Computed values

Crystal  Method  Remark  Harmonic phonon specific heat at 100 K [J g⁻¹ K⁻¹]  Harmonic phonon specific heat at 150 K [J g⁻¹ K⁻¹]  Harmonic phonon specific heat at 200 K [J g⁻¹ K⁻¹]  Harmonic phonon specific heat at 250 K [J g⁻¹ K⁻¹]  Harmonic phonon specific heat at 300 K [J g⁻¹ K⁻¹]  Harmonic phonon specific heat at 400 K [J g⁻¹ K⁻¹]
glassy Si₀.₄₈Al₀.₃₂Y₀.₂O₁.₇₄  r2SCAN+rVV10  a learned potential made the glass  0.235  0.369  0.481  0.573  0.647  0.755